Calculated properties

[r2SCAN+rVV10] bare cubic TaN(100), distorted, reaction MoO2Cl* → MoO2* + Cl* (further dissociation; following MoO2Cl2 → MoO2Cl* + Cl*; the grafted Mo is bonded to one N and one Ta of the surface), cell cross-section 1.54 nm² parallel to the surface (remark: its electronic state is in doubt; other bonds change too; the ideal slab's distortion is peculiar to this cell; the saddle covers only a later part of the step; the saddle may be that of another motion; the starting surface has a lower form): transition-state interatomic distance of the Mo–Cl bond broken in the reaction = 3.50 Å, lower-bound estimate of the transition structure's imaginary frequency = 46 cm-1